GaPtCa in P213, partner: sapphire(0001), face: (1 1 1) / r2SCAN+rVV10 / interfacial adhesion work W_adh with α-alumina (0001) (DFT, r²SCAN+rVV10) 2.44 J m-2